DFT results

When a neutral Ta vacancy in Ta [Im-3m] (32-atom cell, from the pure elements) is calculated with SevenNet-0 (machine-learned potential), the ΔE_f is 2.65 eV. When Ta (Im-3m) is measured, the vacancy formation energy is 2.8 eV (monovacancy formation enthalpy, positron annihilation).
We ran r²SCAN+SOC on neutral Ti_Nb in TiNbCN [P1̄] (32-atom simulation cell, with respect to the elemental phases) (remark: doubtful: it includes the strain energy of another functional's geometry) and found that its ΔE_f is -1.15 eV.
We ran rev-vdW-DF2 on neutral Vac_Ta in TaMoC₂ [P6̄m2] (36-atom simulation cell, with respect to the elemental phases) (remark: doubtful: it includes the strain energy of another functional's geometry) and found that its ΔE_f is 5.00 eV.
We ran GGA-PBEsol on a neutral Cd vacancy (site 1 of 2) in Cd3ZnS2Te2 [Cmm2] (32-atom cell, from the pure elements) and found that its ΔE_f is 2.33 eV.
We ran GGA-PBE on a neutral Al vacancy (site 1 of 3) in CrAl3O6 [R3] (40-atom cell, from the pure elements) and found that its ΔE_f is 7.05 eV.
We ran WC on neutral Vac_Ru in ruthenium diboride (RuB₂) [Pmmn] (supercell size: 24 atoms, chemical potential limit: B-rich) (remark: doubtful: it includes the strain energy of another functional's geometry) and found that its ΔE_f is 3.39 eV.
We ran GGA-PBEsol on neutral Vac_Se (site 3 of 3) in ordered WSe₁.₅Te₀.₅ [P3m1] (24-atom simulation cell, with respect to the elemental phases) (remark: doubtful: it includes the strain energy of another functional's geometry) and found that its ΔE_f is 3.32 eV.
We ran GGA-PBE on neutral S_Cu in copper gallium disulfide (CuGaS₂) [P4/mmm] (32-atom simulation cell, with respect to the elemental phases) (remark: doubtful: it includes the strain energy of another functional's geometry) and found that its ΔE_f is 1.55 eV.
When neutral Csᵢ in CsBi [P2₁/c] (supercell size: 32 atoms, chemical potential limit: Cs-rich) is calculated with PET-OMat-S (machine-learned potential), the ΔE_f is 0.40 eV.
When a neutral Ge vacancy (site 2 of 2) in Ge3N4 [P31c] (28-atom cell, N-rich) is calculated with SevenNet-0 (machine-learned potential), the ΔE_f is 8.32 eV.
When neutral Vac_Fe in LiFeP [P4/nmm] (24-atom simulation cell, with respect to the elemental phases) is calculated with PET-OMat-S (machine-learned potential), the ΔE_f is 1.56 eV.
We ran GGA-PBE on neutral Sb_P in ordered NaMgSb₀.₇₅P₀.₂₅ [Cm] (48-atom simulation cell, with respect to the elemental phases) (remark: doubtful: it includes the strain energy of another functional's geometry) and found that its ΔE_f is 0.13 eV.